YCo₄Ni₈ [I4/mmm]
functional: r2SCAN
net magnetization: 0.91 Bohr magnetons per atom